| Compound | Symmetry | Case | Method | Remark | Result |
|---|---|---|---|---|---|
| monoclinic Al₃PAsSb | Cm | at 1 GPa | PET-OMAD-S (machine-learned potential) | - | directionally averaged lattice thermal conductivity κL at 300 K 26.48 W m⁻¹ K⁻¹; average lattice thermal conductivity of the isotopically pure crystal at 300 K 26.82 W m⁻¹ K⁻¹ |
| tetragonal Au₂PSe₄ | I-42m | - | DFT (r2SCAN) | - | crystal density 6.912 g/cm³; mean nearest-neighbour distance 2.334 angstrom; unit-cell parameter a 5.757 angstrom; unit-cell parameter c 10.74 angstrom; average distance from the Au site to its 4 nearest neighbors 2.572 angstrom |
| monoclinic CaPbS₂ (calcium lead sulfide) | C2/m | - | DFT (r2SCAN) | - | computed E_gap 2.2 eV |
| orthorhombic Co₆Zn₃Sn₂Pb intermetallic | Immm | - | hybrid DFT (HSE06) | doubtful | formation energy per atom 0.1 eV/atom |
| hexagonal Ga₃As₂Sb | P6₃mc | - | DFT (r2SCAN) | without LO-TO splitting | highest phonon wavenumber at q = 0 (without LO–TO splitting) 263 cm^-1 |
| tetragonal Ba₂Sc₂P₂O | I4/mmm | - | DFT (PBEsol) | - | average volume per atom 26 Å^3/atom |
| monoclinic SbSeCl | P2₁/m | - | SevenNet-0+D3(BJ) (machine-learned potential) | - | lowest optical phonon frequency at Γ (imaginary shown as negative) 24.06 cm^-1 |
| triclinic Cs₂Hg₃Pb₂S₈ (cesium mercury lead sulfide) | P-1 | - | hybrid DFT (HSE06) | - | formation energy per atom -0.5 eV/atom |
| triclinic Na₃LiH₄Te₄ | P1 | - | DFT (PBEsol) | doubtful | hole effective mass mh* harmonically averaged over directions 0.883 mₑ |
| Mg6In2N | Fm-3m | - | DFT (LDA) | without LO-TO splitting | highest phonon wavenumber at q = 0 (without LO–TO splitting) 450 cm^-1 |
| cubic HfCu₄Au intermetallic | F-43m | - | DFT (r2SCAN) | - | formation energy per atom -0.3 eV/atom |
| monoclinic LuTaO₄ (lutetium tantalum oxide) | C2/m | - | DFT (PBEsol) | doubtful: two programs disagree under PBEsol | hole effective mass mh* harmonically averaged over directions 5.651 mₑ |